Computed values

Compound  Space group  Case  Functional  Remark  Result
magnesium aluminate spinel  -  silver on the aluminum site  DD-RSH-CAM  this charge state isn't settled  minimum Ag–O interatomic distance in charge state -1 2.12 Å; displacement of Ag from the lattice site in charge state -1 0.00 Å; minimum Ag–O interatomic distance in charge state -2 2.29 Å; displacement of Ag from the lattice site in charge state -2 0.03 Å
wurtzite BeO  P63mc  Ag on Be's site  HSE06  -  minimum Ag–O interatomic distance in charge state -1 2.06 Å; displacement of Ag from the lattice site in charge state -1 0.06 Å; minimum Ag–O interatomic distance in charge state -3 2.11 Å; displacement of Ag from the lattice site in charge state -3 0.13 Å